Computed values

[LAK on r2SCAN geometries] amorphous phase of InGaZnO4 (270 K/ps quench), O atom (bonded to 1 In, 2 Ga and 1 Zn at 1.82 to 2.21 Å), defect-free, quenched sample 7 (remark: such values missed their lab check; a learned potential made the glass): quadrupole coupling C_Q of ¹⁷O = 3.30 MHz
[LAK on r2SCAN geometries] amorphous phase of In-Ga-Zn-O with 2:1:1 cation stoichiometry, O atom (bonded to 2 In and 1 Ga; 3.00 Å from the defect) at an O vacancy holding one H (charge +1; as H on metal; the missing O was bonded to 1 In and 2 Ga; nearest metals In at 1.9 Å, Ga at 2.4 Å, Ga at 2.7 Å, Zn at 3.2 Å and Zn at 3.3 Å) (remark: such values missed their lab check; a learned potential made the glass): quadrupole coupling C_Q of ¹⁷O = 5.60 MHz
[LAK on r2SCAN geometries] amorphous phase of In-Ga-Zn-O with 1:3:2 cation stoichiometry, O atom (of a hydroxyl; neighbours Ga at 1.92 Å (which has 5 O), In at 2.18 Å (5 O); H at 0.980 Å; 0.98 Å from the defect) at interstitial H (charge +1; as a hydroxyl; nearest metals Ga at 2.5 Å, In at 2.6 Å, Zn at 2.7 Å, Ga at 2.9 Å and Ga at 3.3 Å) (remark: such values missed their lab check; a learned potential made the glass): quadrupole coupling C_Q of ¹⁷O = 6.61 MHz, field-gradient asymmetry η = 0.86
[r2SCAN] amorphous In-Ga-Zn oxide (In:Ga:Zn = 4:2:3), O atom (bonded to 1 In and 3 Zn at 1.98 to 2.16 Å), defect-free, quenched sample 4 (remark: such values missed their lab check; a learned potential made the glass; the sign means little, as η is near 1): quadrupole coupling C_Q of ¹⁷O = 2.26 MHz, field-gradient asymmetry η = 0.97